antifluorite magnesium germanide (space group Fm-3m) was studied in HSE06, where its computed largest spacing between adjacent energy levels near the Fermi level equals 0.516 eV and its computed energy gap between occupied and unoccupied states equals 0.516 eV. Experimentally, Mg2Ge (Fm-3m) has a band gap of 0.57 eV.

Within HSE06, neutral hydrogen in an interstitial position (H_i) in hexagonal ScMg15 (space group P-6m2) (48 atoms/cell) is found to have a N(E) within ~0.4 eV of EF of 0.395 states/eV per atom.

monoclinic ScIBr (space group P2_1/m) was studied in r²SCAN+D3(BJ), where its N(E) within ~0.4 eV of EF equals 0.718 states/eV per atom, its GH equals 11.02 GPa, its E_VRH equals 27.96 GPa and its isotropic Poisson ratio (VRH) equals 0.268.

A 2D form of monoclinic W2S2SeTe (space group Cm) (2-layer stack) was studied in HSE06+D3 (remark: doubtful), where its E_vac − E_CBM equals 4.91 eV.